First-principles data

crystal & system & method & remark & result \\
\hline
a-InGaZnO₄ (cooling rate 3 K/ps) & O atom (bonded to 1 Ga and 2 Zn; 3.60 Å from the defect) at an O vacancy holding one H (charge +1; as H on metal; the missing O was bonded to 3 In and 1 Zn; nearest metals In at 2.1 Å, In at 2.1 Å, In at 2.5 Å, Zn at 2.7 Å and Ga at 3.1 Å) & HSE06 on r2SCAN geometries & such values missed their lab check; a learned potential made the glass & ¹⁷O C_Q 5.25 MHz \\
methylated a-SiO₂ slab modeling SiOCH, bearing 2.8 Si-CH₃ groups and 1.4 OH groups per nm² & reaction [C4H10O3P]* + Ru(PhEt)(Et-chd) → [C4H10O3P]Ru(PhEt)* + Et-chd (Ru(PhEt)(Et-chd) = (1-ethyl-1,4-cyclohexadiene)(ethylbenzene)ruthenium) at a full inhibitor layer of butylphosphonic acid (bound by BuPO3H2 + OH* → PC4H10O3* + H2O; 0.7 per nm²), 1.45 nm² cell & rev-vdW-DF2//r2SCAN+rVV10 & not checked against measurements; one patch of a glass that a learned potential made; the slab may have a lower form & reaction energy to the fully separated products, referenced to the separated reactants 2.67 eV \\